At the HSE06 level, the Al$_{La}$-H$_{i}$ associate in hexagonal La$_2$O$_3$ (charge 0, spin 1/2, about C1 symmetry, nucleus: La with 7 O at 2.41 to 2.99 Å, 3.8 Å from the atom with the most spin) (remark: this charge is never the stable one; the cell is far too small for this state) shows a spin density integrated over the atom's Voronoi cell of 0.122 electrons, a s-projected spin magnetization within the atom's PAW sphere of 0.001 electrons, a l = 1 component of the spin population in the atom's PAW sphere of 0.005 electrons, a d contribution to the site's PAW-sphere spin magnetisation of 0.046 electrons and an atomic f spin population ρ$_f$ (PAW sphere) of 0.010 electrons.